Calculated properties

- Ga vacancy near the interface between Al2O3 and Ga-terminated GaAs(001), distance into GaAs from interface 1 of 0.1 Å, interface 1 being the upper (001) face of GaAs with cation termination, against Al2O3, neighbours 2 As + 3 O: HISS (remark: one site in one model; a metastable level in HSE06; includes a wider rearrangement of the stack; the defect moves or rebonds away from this site; not converged with the cell's size; the same calculation in HSE06 missed its lab check) transition level above valence band of GaAs (+1/0) 0.39 eV